First-principles data

| formula | system | functional | remark | result |
|---|---|---|---|---|
| amorphous In-Ga-Zn oxide (In:Ga:Zn = 4:1:1) | O atom (bonded to 4 In; to 3 In without the defect; 3.14 Å from the defect) at interstitial H (charge +1; as a hydroxyl; nearest metals Ga at 2.7 Å, In at 2.7 Å, In at 2.8 Å, In at 2.9 Å and In at 3.0 Å) | DFT-r2SCAN | such values missed their lab check; a learned potential made the glass; includes a lasting rearrangement of the glass | quadrupole coupling C_Q of ¹⁷O 2.42 MHz; field-gradient asymmetry η 0.22 |
| a-Ga-Zn-O (cation ratio Ga:Zn = 1:2) | O atom (bonded to 1 Ga and 3 Zn; 3.48 Å from the defect) at an O vacancy holding two H (charge 0; as two H on metals; the missing O was bonded to 1 Ga and 3 Zn; nearest metals Zn at 2.0 Å, Ga at 2.2 Å, Zn at 2.3 Å, Zn at 2.3 Å and Ga at 3.3 Å) | HSE06 on r2SCAN geometries | such values missed their lab check; a learned potential made the glass | quadrupole coupling C_Q of ¹⁷O 3.49 MHz |
| amorphous oxide with a metal composition of In:Ga:Zn = 3:1:1 | O atom (bonded to 3 In; 3.56 Å from the defect) at interstitial H (charge +1; as a hydroxyl; nearest metals Zn at 2.3 Å, Zn at 2.5 Å, In at 2.6 Å, In at 2.8 Å and In at 2.8 Å) | DFT-r2SCAN | such values missed their lab check; a learned potential made the glass; includes a lasting rearrangement of the glass | quadrupole coupling C_Q of ¹⁷O 5.00 MHz; field-gradient asymmetry η 0.40 |
| amorphous In-Ga-Zn oxide (In:Ga:Zn = 2:1:1) | O atom (bonded to 3 In and 1 Ga at 1.92 to 2.39 Å), defect-free, quenched sample 8 | LAK on r2SCAN geometries | such values missed their lab check; a learned potential made the glass | quadrupole coupling C_Q of ¹⁷O 2.48 MHz |
| am-Ga₂O₃ | O atom (bonded to 3 Ga; 2.72 Å from the defect) at an O vacancy (charge 0; the missing O was bonded to 2 Ga; nearest metals Ga at 1.4 Å, Ga at 1.6 Å, Ga at 2.7 Å, Ga at 3.6 Å and Ga at 3.6 Å) | DFT-r2SCAN | such values missed their lab check; a learned potential made the glass | quadrupole coupling C_Q of ¹⁷O 4.04 MHz; field-gradient asymmetry η 0.62 |
| amorphous In-Ga oxide (In:Ga = 1:5) | O atom (bonded to 1 In and 2 Ga; 1.44 Å from the defect) at an O vacancy holding one H (charge -1; as H on metal; the missing O was bonded to 3 Ga; nearest metals Ga at 1.7 Å, Ga at 1.8 Å, Ga at 2.2 Å, In at 3.2 Å and Ga at 3.4 Å) | LAK on r2SCAN geometries | such values missed their lab check; a learned potential made the glass; metals trap two of the electrons, and in HSE06 such forms are almost never as stable as charge +1 | quadrupole coupling C_Q of ¹⁷O -5.24 MHz |
| amorphous In-Ga-Zn oxide (In:Ga:Zn = 3:2:1) | O atom (bonded to 1 In and 2 Ga at 1.79 to 2.12 Å) (the higher in coupling of 2 such), defect-free, quenched sample 4 | r2SCAN with semicore states | such values missed their lab check; a learned potential made the glass | quadrupole coupling C_Q of ¹⁷O 6.47 MHz |
| a-Ga-Zn-O (cation ratio Ga:Zn = 2:1) | O atom (bonded to 1 Ga and 3 Zn at 1.84 to 2.10 Å), defect-free, quenched sample 6 | LAK on r2SCAN geometries | such values missed their lab check; a learned potential made the glass | quadrupole coupling C_Q of ¹⁷O -2.47 MHz |
| a-Ga-Zn-O (cation ratio Ga:Zn = 1:5) | O atom (bonded to 1 Ga and 3 Zn; 3.18 Å from the defect) at an O vacancy holding one H (charge -1; as H on metal; the missing O was bonded to 4 Zn; nearest metals Zn at 1.6 Å, Zn at 1.7 Å, Zn at 1.7 Å, Zn at 2.2 Å and Zn at 3.5 Å) | DFT-r2SCAN | such values missed their lab check; a learned potential made the glass; metals trap two of the electrons, and in HSE06 such forms are almost never as stable as charge +1 | quadrupole coupling C_Q of ¹⁷O -3.49 MHz; field-gradient asymmetry η 0.66 |
| a-In-Zn-O (cation ratio In:Zn = 5:1) | O atom (bonded to 4 In at 2.09 to 2.42 Å), defect-free, quenched sample 4 | r2SCAN with semicore states | such values missed their lab check; a learned potential made the glass; the sign means little, as η is near 1 | quadrupole coupling C_Q of ¹⁷O 2.80 MHz |
| a-In-Zn-O (cation ratio In:Zn = 1:1) | O atom (bonded to 1 In and 2 Zn; 2.52 Å from the defect) at an O vacancy with one H 2.0 Å away (charge -1; as H on metal; the missing O was bonded to 1 In and 3 Zn; the metals nearest to the vacant site are In at 1.6 Å, Zn at 1.9 Å, Zn at 2.1 Å, Zn at 2.6 Å and Zn at 3.3 Å) | HSE06 on r2SCAN geometries | such values missed their lab check; a learned potential made the glass; it may ionize in a larger cell; metals trap two of the electrons, and in HSE06 such forms are almost never as stable as charge +1 | quadrupole coupling C_Q of ¹⁷O 4.77 MHz |
| amorphous oxide with a metal composition of In:Ga:Zn = 2:1:2 | O atom (bonded to 2 In, 1 Ga and 1 Zn at 1.92 to 2.22 Å), defect-free, quenched sample 7 | r2SCAN with semicore states | such values missed their lab check; a learned potential made the glass | quadrupole coupling C_Q of ¹⁷O -2.45 MHz |